{"compound": "Ge", "space_group": "No. 206", "method": "GGA-PBEsol", "compression modulus [GPa]": 66, "lab value": "Ge (Fd-3m): bulk modulus 77 GPa (experimental reference value)"}